Computed values

r2SCAN+D4 predicts that WSeS in Pnnm, #58 has a modulus of rigidity of 37 GPa and an elastic modulus (E) of 91 GPa.